formula & symmetry & theory & total magnetic moment per atom [μB/atom] \\
\hline
tetragonal F$_3$Na$_{11}$Te$_4$ & I4mm, tetragonal & r2SCAN & 0.00 \\
monoclinic Al$_2$BaMg$_2$N$_4$ & C2/m, monoclinic & r2SCAN & 0.00 \\
AgAu3S2 & R-3m & r2SCAN+rVV10 & 0.00 \\
monoclinic Cl$_6$Tl$_2$Zr & P2$_1$/c, monoclinic & r2SCAN+rVV10 & 0.00 \\
CsBr2Cl & R3m & r2SCAN+rVV10 & 0.00 \\
trigonal B$_4$Li$_4$Ti & P$\bar{3}$m1, trigonal & r2SCAN & 0.00 \\
cubic AlHZr$_3$ & Pm$\bar{3}$m, cubic & r2SCAN & 0.00 \\
cubic K$_2$Te & Fm$\bar{3}$m, cubic & r2SCAN & 0.00 \\
rhombohedral AgBa$_2$ClO$_2$ & R$\bar{3}$m, rhombohedral & r2SCAN+rVV10 & 0.00 \\
Ca4Ni3C5 & C2/m & r2SCAN+rVV10 & 0.00 \\
trigonal HI$_2$Y & P3m1, trigonal & r2SCAN+D4 & 0.00 \\
tetragonal Be$_2$NiPd & P4/mmm, tetragonal & r2SCAN & 0.00 \\
Zn3WO6 & R3 & HSE06 & 0.00 \\
ZrSnSe4 & Cmc21 & r2SCAN+rVV10 & 0.00 \\
orthorhombic Al$_2$NiY & Cmcm, orthorhombic & r2SCAN & 0.00 \\
tetragonal CPb$_2$Sc$_2$Y$_2$ & I4/mmm, tetragonal & r2SCAN & 0.00 \\